Formula  Symmetry  Case  Functional  Remark  Result
zinc-blende GaAs  F-43m  vacancy of Ga next to interstitial H, charge -2, C3v symmetry, local vibrational mode: the 2nd highest of 2, a bend or wag of H across its bond to As, 2-fold degenerate  r2SCAN  -  harmonic frequency ω 529 cm-1; harmonic frequency calculated in the 64-atom host supercell with one k-point 537 cm-1; ω_harm (defect H → D) 383 cm-1
a-In-Zn-O (cation ratio In:Zn = 1:1)  -  O atom (of those within 4 Å) whose 1s level changes most at an O vacancy holding one H (charge +1)  HSE06 on r2SCAN geometries  such values missed their lab check; a learned potential made the glass; some sites aren't minima in HSE06; some sites include a lasting rearrangement of the glass  average magnitude of C_Q = e²qQ/h for ¹⁷O over the 3 sites with a bonding environment of 1 In and 3 Zn 2.76 MHz
a-Ga-Zn-O (cation ratio Ga:Zn = 1:5)  -  Zn atom (bonded to 4 O; 2.37 Å from the defect) at interstitial H (charge -1; as a hydroxyl; nearest metals Zn at 2.4 Å, Zn at 2.4 Å, Zn at 2.5 Å, Ga at 2.6 Å and Zn at 2.8 Å)  HSE06 on r2SCAN geometries  such values missed their lab check; a learned potential made the glass; metals trap two of the electrons, and in HSE06 such forms are almost never as stable as charge +1  electric quadrupole interaction constant C_Q(⁶⁷Zn) 30.0 MHz
substitutional Sb on one Al site 2.9 Å below the Al-terminated NiAl(100) surface  -  -  r2SCAN+rVV10 on rescaled rev-vdW-DF2 geometries  the same calculation in rev-vdW-DF2 missed its lab check on pure metals  energy change on moving the impurity to this site from an equivalent site 5.7 Å below the surface -0.02 eV
calcium and niobium co-doped ZrO2, antipolar orthorhombic phase (Pbca), at 3.12% and 6.25% of cation sites, respectively  -  stress-free, Zr29Nb2CaO64 SQS supercell, one configuration  r2SCAN+rVV10  -  ECN of Nb 6.6; mean bond length around Nb 2.049 Å; ECN of Zr 6.8; mean bond length around Zr 2.148 Å; ECN of Ca 6.8; mean bond length around Ca 2.305 Å
WC  P-6m2  Rh on C's site  r2SCAN  not checked against measurements  heat of solution of rhodium (references: bulk Rh, diamond-phase carbon) 7.53 eV
ZrO2(-111) (monoclinic, hydroxylated, bridging OH at 4.5 nm⁻²)  -  surface Zr atom (bonded to 6 O; 1.8 Å below the adsorbate-free surface's top heavy atom) beside intact adsorbed GaEt3, areal coverage of 0.75 per square nanometer  r2SCAN on r2SCAN+rVV10 geometries  a bond of the surface opens  net Bader charge of the zirconium atom in the ground state 2.61 e; Bader atomic charge q(Zr) in the core-hole final state, hole charge counted 2.63 e
amorphous oxide with a metal composition of In:Ga:Zn = 3:2:1  -  O atom (bonded to 2 In and 2 Ga; 3.73 Å from the defect) at an O vacancy holding one H (charge +1; as H on metal; the missing O was bonded to 2 In, 1 Ga and 1 Zn; nearest metals In at 2.0 Å, In at 2.1 Å, Ga at 2.7 Å, Zn at 2.9 Å and Zn at 3.0 Å)  LAK on r2SCAN geometries  such values missed their lab check; a learned potential made the glass  oxygen-17 quadrupolar coupling C_Q 2.06 MHz